Simulation summary

Q: What does scalar-relativistic MP2 give for the Al–Cu pair (neutral atoms, isolated) (lowest-energy state found, with respect to the isolated atoms) (remark: not checked against measurements)?
A: The interaction energy (1.8 Å apart) is -0.807 eV and the interaction energy (2 Å apart) is -2.000 eV.